Calculated properties

We ran r2SCAN+rVV10 on the (021) surface of AgBi3 (Imm2) and found that its surface energy is 0.48 J/m². We ran r2SCAN on the N36TaW17Zn18 (10-11) surface (P-6m2, no. 187) and found that its surface energy is 2.32 J/m². When the spinel Al2S4Zn (100) surface (alternative termination) is calculated with r2SCAN (remark: may be polar), the surface energy is 0.87 J/m². We ran r2SCAN+rVV10 on the (061) surface of YGaS3 (Cmcm) and found that its surface energy is 0.61 J/m². We ran r2SCAN on the ordered HgTe0.75S0.25 (001) surface (P-4m2, no. 115) and found that its surface energy is 0.13 J/m². When the BaInO6SbSr (110) surface (F-43m, no. 216) is calculated with r2SCAN, the surface energy is 1.52 J/m². When the (110) surface of InAlBi2 (P-4m2) is calculated with r2SCAN+rVV10, the surface energy is 0.58 J/m². When the wurtzite-stannite CdCu2Se4Si (230) surface is calculated with r2SCAN (remark: perhaps lowered by a distortion), the surface energy is 0.30 J/m². When the 1T-PdSe2 (0001) surface is calculated with r2SCAN, the surface energy is 0.11 J/m². When the ordered BaHf0.25Ti0.75O3 (211) surface (I4mm, no. 107) is calculated with r2SCAN+rVV10, the surface energy is 1.34 J/m². We ran r2SCAN on the Ag4InLi4 (100) surface (I4/mmm, no. 139) and found that its surface energy is 0.72 J/m². We ran RPBE on the BiPdS (210) surface (P213, no. 198) and found that its surface energy is 0.44 J/m². When the B2Ta2Ti (211) surface (P4/mbm, no. 127) is calculated with r2SCAN, the surface energy is 3.21 J/m². When the (310) surface of Mn5Ga (C2/m) is calculated with r2SCAN (remark: perhaps lowered by a distortion), the surface energy is 1.45 J/m². We ran r2SCAN on the BIr6Zr2 (110) surface (Fm-3m, no. 225) and found that its surface energy is 2.89 J/m². When the B4U (221) surface (P4/mbm, no. 127) is calculated with r2SCAN+rVV10, the surface energy is 2.37 J/m². When the (01-11) surface of Ti11IrB24 (R-3m) is calculated with r2SCAN, the surface energy is 2.87 J/m². We ran r2SCAN on the As24N8RuSn15Zn16 (110) surface (P1, no. 1) (remark: perhaps lowered by a distortion) and found that its surface energy is 0.75 J/m². We ran r2SCAN on the eta-carbide-type OPd2Zr4 (100) surface and found that its surface energy is 1.87 J/m². We ran r2SCAN on the (0001) surface of Ca2Pd3Cu (R-3m) and found that its surface energy is 1.19 J/m². We ran r2SCAN+rVV10 on the F8Rb2Zn3 (02-21) surface (R-3m, no. 166) (remark: perhaps lowered by a distortion) and found that its surface energy is 0.45 J/m². When the MoN (20-21) surface (P63/mmc, no. 194) is calculated with r2SCAN, the surface energy is 2.20 J/m². We ran r2SCAN on the CaF5Y (100) surface (C2/c, no. 15) and found that its surface energy is 0.48 J/m². When the CuLaSb2 (201) surface (P4/nmm, no. 129) is calculated with r2SCAN (remark: perhaps lowered by a distortion), the surface energy is 0.83 J/m². We ran r2SCAN on the wurtzite CdS (11-20) surface (P63mc, no. 186) and found that its surface energy is 0.43 J/m². When the Ga3LaMg (112) surface (I-4m2, no. 119) is calculated with r2SCAN+rVV10, the surface energy is 0.97 J/m². When the (101) surface of SrV2O5 (Pmmn) is calculated with r2SCAN+rVV10, the surface energy is 1.00 J/m². When the pyrite-type RhTe2 (110) surface is calculated with r2SCAN, the surface energy is 0.54 J/m². When the CaRh3Ti2 (001) surface (P4/mmm, no. 123) is calculated with r2SCAN, the surface energy is 0.84 J/m². We ran r2SCAN on the La8O32V7W (111) surface (P1, no. 1) and found that its surface energy is 0.55 J/m². We ran r2SCAN on the Ca3N3V (201) surface (Cmcm, no. 63) and found that its surface energy is 1.22 J/m². When the AlCuZr4 (321) surface (I422, no. 97) is calculated with r2SCAN, the surface energy is 1.91 J/m².